DFT results

[r2SCAN meta-GGA] Rh6MgSi4 (space group P-6m2, no. 187): density of states within about 0.4 eV of the Fermi level = 0.363 states/eV per atom
[r²SCAN+SOC] Al6Ba5 (space group P-6m2, no. 187), barium-site lanthanum (La_Ba) (16-fold site), substituted fraction x = 1/15: density of states within about 0.4 eV of the Fermi level = 0.632 states/eV per atom
[DFT-LDA] SnGe3 (space group R3m): density of states within about 0.4 eV of the Fermi level = 0.081 states/eV per atom
[HSE06 hybrid DFT] SrYGa (space group P4/nmm), neutral Y-on-Ga antisite, 24-atom cell: density of states within about 0.4 eV of the Fermi level = 0.526 states/eV per atom
[vdW-DF2] Al4GaAg3Sr2 (space group P-4m2, no. 115), neutral argon interstitial defect (Ar_i), supercell of 30 atoms: density of states within about 0.4 eV of the Fermi level = 0.426 states/eV per atom
[r2SCAN meta-GGA] RhCeP (space group I41md, no. 109): density of states within about 0.4 eV of the Fermi level = 2.094 states/eV per atom
[HSE06 hybrid DFT] A15 Cr3Ge, germanium-site silicon (Si_Ge), substituted fraction x = 1/8: density of states within about 0.4 eV of the Fermi level = 0.528 states/eV per atom
[GGA-PBEsol] Ga2CuTi6 (space group P-62m, no. 189), titanium-site magnesium (Mg_Ti) (12-fold site), substituted fraction x = 1/18: density of states within about 0.4 eV of the Fermi level = 1.092 states/eV per atom